Formula, System, Functional, Shortest distance from the molecule's Cl to the surface's Cu [Å], Shortest distance from the molecule's Hf to the surface's Cu [Å], h(Hf) of the precursor above the uppermost heavy atom of the unperturbed layer [Å], net charge of the adsorbed molecule by Bader charge analysis [e]
clean (111) facet of Cu, "HfCl4 adsorbed on a full inhibitor layer of iodoethane (bound by EtI → C2H5* + I*; 2.7 per nm²), less one molecule per cell,, 1.48 nm² cell", r2SCAN+rVV10, 2.42, 2.62, -0.3, -0.27